DFT results

crystal; symmetry; system; theory; remark; result
reaction Si(CH3)(OCH(CH2N(CH3)2)(CH3))* → dmap* + SiCH3* on Ni(111); -; dmap: 1-dimethylamino-2-propoxide; harmonic transition-state theory on r2SCAN+rVV10//rev-vdW-DF2; the same calculation in rev-vdW-DF2 missed its lab check on barriers; "log10(kf/s⁻¹) at 200 °C 5.3; log10(kf/s⁻¹) at 300 °C 6.7; log10(kf/s⁻¹) at 400 °C 7.6; log10 of the reverse reaction rate per site in s⁻¹ at unit coverages and 300 °C 4.5"
TiSi2; No. 70; P interstitial defect, cell axes in order of increasing length a, b, c; RPBE; "not checked against measurements; a host atom left its site as it relaxed"; "ΔEf relative to the most stable P site (Ti-rich limit set by E_f = 0 for a native defect) 3.27 eV; ΔEf relative to the most stable P site (Si-rich limit set by E_f = 0 for a native defect) 1.59 eV; E_f − E_f,min for P sites at mid-range chemical potentials 2.43 eV"
single Cl-for-O substitution in an amorphous oxide with cation composition In:Ga:Zn = 1:1:4; -; charge +1, as a chloride ion, with Cl bonded to Zn at 2.32 Å, Zn at 2.44 Å, In at 2.69 Å, In at 2.93 Å; r²SCAN; a learned potential made the glass; "highest harmonic wavenumber of the defect with the host atoms frozen 261 cm-1; AIM charge q(Cl) of that atom -0.64 e"
one additional K atom in an amorphous borosilicate network with four B atoms per 15 Si atoms; -; charge q = +1, EF − E_VBM = Eg/2, mean of the per-cell minimum-energy sites; r2SCAN+rVV10 on r2SCAN geometries; "not checked against measurements; the glass is a bond-switching model"; "formation energy in the K-rich limit (bulk K reference) -2.60 eV; solution energy (atomic K reference) -3.52 eV"
In-Ga-Zn oxide (amorphous, 1:3:2 metal atomic ratio); -; "Ga atom (bonded to 5 O; 2.42 Å from the defect) at an O vacancy holding two H (charge +2; as one H on metal and a hydroxyl; the missing O was bonded to 1 In, 1 Ga and 2 Zn; nearest metals Ga at 1.7 Å, Zn at 2.1 Å, Zn at 2.3 Å, In at 2.8 Å and Ga at 3.5 Å)"; LAK on r2SCAN geometries; "such values missed their lab check; a learned potential made the glass; the sign means little, as η is near 1"; C_Q (e²qQ/h) of ⁷¹Ga -7.1 MHz
wurtzite Zn0.67Mg0.33O:Y with 4.17% cation-site substitution and 2.08% of cation sites vacant for charge compensation; -; fully relaxed, single Zn29Mg16Y2O48 SQS; r²SCAN; not checked against measurements; "static dielectric constant perpendicular to c at fixed strain 7.41; ε33^S (static) 9.53"
stepped 4H-SiC(000-1) surface with bilayer steps, H-terminated except at the reaction site; -; "reaction CH3* + H* → CH2* + H2(g) (elimination from an adsorbed fragment; the group's H leaves with the other site's H, and its C atom bonds to that site) at an atom of a step's edge and the lower terrace's nearest (Si-CH3 and C-H), slab model with a 2.62 nm² lateral cell"; transition-state theory on RPBE//r2SCAN+rVV10; not checked against measurements; "log10[k(1100 °C)/s⁻¹] -0.6; log10[k(1350 °C)/s⁻¹] 1.9; log10[k(1600 °C)/s⁻¹] 3.7"
CdSe; No. 216; 1/2[110](001) slip, interlayer distance across the slip plane: 1.53 Å; PBEsol on r2SCAN geometries; not checked against measurements; γ_usf, relaxed parallel as well as perpendicular to the slip plane 992 mJ/m²
the aqueous equilibrium [W(OH)2(H2O)4]²⁺ ⇌ [W(OH)3(H2O)3]⁺ + H⁺; -; -; r2SCAN-D4/SMD//B3LYP-D4 with no outer waters and a literature proton hydration energy; "the same calculation in ωB97M-V/SMD missed its lab check; the method's mean absolute error on like measurements is 4.0 log units"; pKa value at 25 °C -3.5
amorphous Si2N2O with 1.7 NH2, 3.4 OH and 3.4 NH per nm²; -; reaction N-H* + HfCp(NMe2)3 → N-Hf(C5H5)(NMe2)2* + HNMe2 (HfCp(NMe2)3 = (cyclopentadienyl)tris(dimethylamido)hafnium), 1.18 nm² cell; r2SCAN+rVV10; "its edge-sharing tetrahedra may be unusually reactive; one patch of a glass that a learned potential made; the slab has a lower form"; final-state (FS) bond length of the new Hf–N bond 2.07 Å
ZrO2:Si (polar orthorhombic, Pca2_1) with Si on 6.25% of cation sites and 1.56% of O sites vacant, the vacancies uncompensated; -; zero stress, single Zr30Si2O63 SQS, lowest-energy unconstrained switching path found, 32 f.u. reversed; HSE06 on r2SCAN+rVV10 geometries; the saddle is unconfirmed; calculated E_gap (at the transition state) 2.1 eV
Al(N(CH3)2)(EtCp) adsorbed on Al/Ni-terminated NiAl(110); -; -; r2SCAN+rVV10//rev-vdW-DF2; the same calculation in rev-vdW-DF2 missed its lab check; formation energy referenced to solid Al and gas-phase CH4, NH3 and H2 7.34 eV
gas-phase dissociative ionization e⁻ + GeMe2Cl → GeMeCl⁺ + CH3 + 2 e⁻; -; -; r2SCAN-D4//ωB97X-D3(BJ); not checked against measurements; minimum energy thermochemically required for the reaction at 0 K 10.33 eV
NH2/NH-terminated amorphous Si3N4 (4.3 NH2/nm², 4.3 NH/nm²); -; "reaction N-H* + Ru(EtCp)(dmpd) → N-Ru(dmpd)* + EtCpH (Ru(EtCp)(dmpd) = (2,4-dimethylpentadienyl)(ethylcyclopentadienyl)ruthenium) at a full inhibitor layer of acetic acid (bound by AcOH + NH2* → C2H3O2* + NH3; 4.3 per nm²), less one molecule per cell,, 1.16 nm² of surface per supercell"; r2SCAN+rVV10; "a spectator ligand has slipped on or left its metal; one patch of a glass that a learned potential made; the slab has a lower form"; "reacting H-C distance at the transition state 1.54 Å; reacting Ru-N distance at the transition state 2.03 Å; reacting N-H distance at the transition state 2.34 Å; shortest of the 5 reacting Ru–C distances at the transition state 2.12 Å; reacting Ru-C distance at the transition state, longest of 5 2.24 Å"
amorphous ternary oxide containing indium and zinc in a mole ratio of 5 to 1; -; "In atom (bonded to 5 O; to 4 O without the defect; 3.89 Å from the defect) at an O vacancy (charge 0; the missing O was bonded to 4 In; nearest metals In at 1.8 Å, In at 2.0 Å, In at 2.8 Å, In at 2.8 Å and In at 3.7 Å)"; r²SCAN; "such values missed their lab check, which had only other elements; a learned potential made the glass; the structure isn't a minimum in HSE06; it may ionize in a larger cell; includes a lasting rearrangement of the glass"; "¹¹⁵In C_Q 121 MHz; electric-field-gradient (EFG) asymmetry η 0.76"
aqueous cleavage of the Si-O bond of Si(OH)-O at a corner of the prism Si6O9, on the edge between its two triangles, whose other corners bear H (a cluster model of SiO2) by HF2⁻; -; plus 3 explicit H2O, etchant conc. 1 M, proceeding associatively; B3LYP-D4/C-PCM; this method missed its lab check; Gibbs free energy increase at 25 °C between the two points that define the ωB97M-V barrier 65.1 kJ/mol